Calculated properties

Ir (100) on PbZrO3 (001) | r2SCAN+rVV10 | shortest distance across 2.06 Å | interface dipole 1.70 eV